| Formula | Space group | Method | Result |
|---|---|---|---|
| Mn2Fe4Al5Sn | Imm2 | r2SCAN meta-GGA | avg. distance from Al to its 6 NNs 2.569 Å |
| Sc2InAl3N6 | Pm | HSE06 hybrid DFT | avg. distance from Al to its 6 NNs 2.090 Å |
| InAlNa4I6 | C2/m, #12 | r2SCAN meta-GGA | avg. distance from Al to its 6 NNs 3.325 Å; avg. distance from In to its 6 NNs 3.419 Å |
| Al3ScAsS3 | Immm, #71 | r2SCAN meta-GGA | avg. distance from Al to its 6 NNs 2.619 Å |